{"compound": "pre-reactive complex in the gas-phase reaction of WCl5 with HN(CH3)2 forming W(N(CH3)2)Cl4 and HCl", "system": "spin multiplicity 2", "method": "r2SCAN-D4//ωB97X-D3(BJ)", "remark": "not checked against measurements; strong spin-orbit coupling is left out", "enthalpy minus the summed enthalpies of the isolated reactants, all at 298 K [kJ/mol]": -123.9}
{"compound": "product complex of the gas-phase reaction Ru(EtCp)(dmpd) + Si(NH2)4 → Ru(NHSi(NH2)3)(EtCp) + Hdmpd", "system": "singlet; second reactant: a molecular model of an amino group; surface modeled: silicon nitride; Hdmpd: 2,4-dimethyl-1,3-pentadiene, dmpd: 2,4-dimethylpentadienyl", "method": "PBE0-D3(BJ)//ωB97X-D3(BJ)", "remark": "not checked against measurements", "enthalpy minus the summed enthalpies of the isolated reactants, all at 298 K [kJ/mol]": 62.7}
{"compound": "product complex for CH3CH2OH + Si(O)(OSiH3)3 → CH3CHOH + Si(OH)(OSiH3)3 in the gas phase", "system": "doublet; second reactant: a molecular model of a non-bridging oxygen, which is an Si-O radical; surface modeled: silica", "method": "r2SCAN-D4//ωB97X-D3(BJ)", "remark": "not checked against measurements", "enthalpy minus the summed enthalpies of the isolated reactants, all at 298 K [kJ/mol]": -154.2}
{"compound": "reactant complex of the gas-phase reaction Hf(CH3O)3Cp + Si(NH2)4 → Hf(CH3O)3(NH2) + Si(NH2)3(cyclo[CHCHCHCHCH])", "system": "singlet; second reactant: a molecular model of an amino group; surface modeled: silicon nitride", "method": "r2SCAN-D4//ωB97X-D3(BJ)", "remark": "not checked against measurements", "enthalpy minus the summed enthalpies of the isolated reactants, all at 298 K [kJ/mol]": -49.7}
{"compound": "product complex (PC) for the ligand exchange RhCl(PF3)2(g) + Al(CH3)3(g) → Rh(CH3)(PF3)2(g) + Al(CH3)2Cl(g)", "system": "2S+1 = 1", "method": "PW6B95-D3(BJ)//ωB97X-D3(BJ)", "remark": "not checked against measurements", "enthalpy minus the summed enthalpies of the isolated reactants, all at 298 K [kJ/mol]": -182.9}
{"compound": "association complex formed by Co(CH2CHCH2)(CO)3 and AlCl3 in the gas phase before they exchange ligands to yield CoCl(CO)3 and Al(CH2CHCH2)Cl2", "system": "2S+1 = 1", "method": "PBE0-D3(BJ)//ωB97X-D3(BJ)", "remark": "not checked against measurements", "enthalpy minus the summed enthalpies of the isolated reactants, all at 298 K [kJ/mol]": -69.0}
{"compound": "pre-reaction complex in the gas-phase reaction of HfCl4 with B(OH)(OSiH3)2 to give Hf(OB(OSiH3)2)Cl3 and HCl", "system": "singlet; second reactant: a molecular model of boron's hydroxyl; surface modeled: silica", "method": "PBE0-D3(BJ)//ωB97X-D3(BJ)", "remark": "not checked against measurements", "enthalpy minus the summed enthalpies of the isolated reactants, all at 298 K [kJ/mol]": -57.5}
{"compound": "reactant complex of the gas-phase protolysis MoH2Cp2 + CH3OH → MoH2(CH3O)Cp + CpH", "system": "2S+1 = 1", "method": "r2SCAN-D4//ωB97X-D3(BJ)", "remark": "not checked against measurements", "enthalpy minus the summed enthalpies of the isolated reactants, all at 298 K [kJ/mol]": -29.2}
{"compound": "product complex for the gas-phase silylation reaction TaI5 + Si2H6 → Ta(SiH3)I4 + SiH3I", "system": "2S+1 = 1", "method": "r2SCAN-D4//ωB97X-D3(BJ)", "remark": "not checked against measurements", "enthalpy minus the summed enthalpies of the isolated reactants, all at 298 K [kJ/mol]": 24.7}
{"compound": "entrance-channel complex of the gas-phase Zn(C2H5)2 + CH3 → Zn(CH3CH)(C2H5) + CH4 abstraction", "system": "spin multiplicity 2", "method": "PW6B95-D3(BJ)//ωB97X-D3(BJ)", "remark": "not checked against measurements", "enthalpy minus the summed enthalpies of the isolated reactants, all at 298 K [kJ/mol]": -14.7}
{"compound": "product complex (PC) for the ligand exchange Al(CH3)2Cl(g) + Si2H6(g) → AlH(CH3)Cl(g) + CH3SiH2SiH3(g)", "system": "2S+1 = 1", "method": "r2SCAN-D4//ωB97X-D3(BJ)", "remark": "not checked against measurements", "enthalpy minus the summed enthalpies of the isolated reactants, all at 298 K [kJ/mol]": -20.2}
{"compound": "intermediate in the gas-phase ligand metathesis Hf(CH3O)4 + BH3 → HfH(CH3O)3 + BH2OCH3", "system": "singlet, with both the reactant and the product bonds", "method": "PBE0-D3(BJ)//ωB97X-D3(BJ)", "remark": "not checked against measurements", "enthalpy minus the summed enthalpies of the isolated reactants, all at 298 K [kJ/mol]": -140.9}
{"compound": "reactant complex (RC) of the protolysis Ir(CH2CHCH2)(CO)3(g) + HCOOH(g) → Ir(HCOO)(CO)3(g) + CH3CHCH2(g)", "system": "2S+1 = 1", "method": "PBE0-D3(BJ)//ωB97X-D3(BJ)", "remark": "not checked against measurements", "enthalpy minus the summed enthalpies of the isolated reactants, all at 298 K [kJ/mol]": -23.8}
{"compound": "intermediate of the gas-phase ligand exchange Cu(acac)2 + AlH(CH3)2 → CuH(acac) + Al(acac)(CH3)2", "system": "doublet, with both the old and the new bonds; acac: acetylacetonate", "method": "PW6B95-D3(BJ)//ωB97X-D3(BJ)", "remark": "not checked against measurements", "enthalpy minus the summed enthalpies of the isolated reactants, all at 298 K [kJ/mol]": -127.3}
{"compound": "the product complex of the gas-phase ligand exchange MoF6 + Al(N(CH3)2)3 → Mo(N(CH3)2)F5 + Al(N(CH3)2)2F", "system": "singlet", "method": "r2SCAN-D4//ωB97X-D3(BJ) (ωB97X-V for some structures)", "remark": "not checked against measurements", "enthalpy minus the summed enthalpies of the isolated reactants, all at 298 K [kJ/mol]": -205.9}
{"compound": "reactant complex of the gas-phase abstraction Ru(C2H5)Cp(CO)2 + OH → Ru(CH3CH)Cp(CO)2 + H2O", "system": "spin multiplicity 2", "method": "r2SCAN-D4//ωB97X-D3(BJ)", "remark": "not checked against measurements", "enthalpy minus the summed enthalpies of the isolated reactants, all at 298 K [kJ/mol]": -17.0}
{"compound": "reactant complex of the gas-phase ligand exchange Nb((CH3)3CN)(N(CH3)2)3 + Al(CH3)3 → Nb((CH3)3CN)(N(CH3)2)2(CH3) + Al(N(CH3)2)(CH3)2", "system": "2S+1 = 1", "method": "PBE0-D3(BJ)//ωB97X-D3(BJ)", "remark": "not checked against measurements", "enthalpy minus the summed enthalpies of the isolated reactants, all at 298 K [kJ/mol]": -101.1}
{"compound": "precursor complex for the gas-phase TaBr5 + SiH2 → Ta(SiH2Br)Br4 insertion", "system": "2S+1 = 1", "method": "r2SCAN-D4//ωB97X-D3(BJ)", "remark": "not checked against measurements", "enthalpy minus the summed enthalpies of the isolated reactants, all at 298 K [kJ/mol]": -126.8}
{"compound": "precursor complex for the gas-phase ZrCl4 + SiF2 → Zr(SiClF2)Cl3 insertion", "system": "2S+1 = 1", "method": "r2SCAN-D4//ωB97X-D3(BJ)", "remark": "not checked against measurements", "enthalpy minus the summed enthalpies of the isolated reactants, all at 298 K [kJ/mol]": -38.8}
{"compound": "an intermediate of the gas-phase reaction HfCpCl3 + SiH3OSiOSiH3 → Hf(SiCl(OSiH3)2)CpCl2", "system": "singlet, with both the old and the new bonds; second reactant: a molecular model of a twofold Si, which is a silylene; surface modeled: silica", "method": "ωB97M-V//ωB97X-D3(BJ)", "remark": "not checked against measurements", "enthalpy minus the summed enthalpies of the isolated reactants, all at 298 K [kJ/mol]": -81.0}
{"compound": "intermediate of the gas-phase ligand exchange RhCp(CO)2 + AlH3 → RhH(CO)2 + AlH2Cp", "system": "singlet, both breaking and forming bonds present, off the reaction path", "method": "ωB97M-V//ωB97X-D3(BJ)", "remark": "not checked against measurements", "enthalpy minus the summed enthalpies of the isolated reactants, all at 298 K [kJ/mol]": -53.1}
{"compound": "reactant complex (RC) of the protolysis ZrCl4(g) + CH3OH(g) → Zr(CH3O)Cl3(g) + HCl(g)", "system": "2S+1 = 1", "method": "PBE0-D3(BJ)//ωB97X-D3(BJ)", "remark": "not checked against measurements", "enthalpy minus the summed enthalpies of the isolated reactants, all at 298 K [kJ/mol]": -71.8}
{"compound": "the reactant complex of the gas-phase reaction Mo(CO)5 + SiH3NHSiH3 → MoH(N(SiH3)2)(CO)5", "system": "singlet; second reactant: a molecular model of an imide bridge; surface modeled: silicon nitride", "method": "PBE0-D3(BJ)//ωB97X-D3(BJ)", "remark": "not checked against measurements", "enthalpy minus the summed enthalpies of the isolated reactants, all at 298 K [kJ/mol]": -99.9}
{"compound": "product complex of the gas-phase reaction Si(CH3)3(NHSi(CH3)3) + HOSiH2OSiH2OH → Si(CH3)3(OSiH2OSiH2OH) + Si(CH3)3(NH2)", "system": "singlet; second reactant: a molecular model of a pair of neighbouring silanols; surface modeled: silica", "method": "PW6B95-D3(BJ)//ωB97X-D3(BJ)", "remark": "not checked against measurements", "enthalpy minus the summed enthalpies of the isolated reactants, all at 298 K [kJ/mol]": -101.6}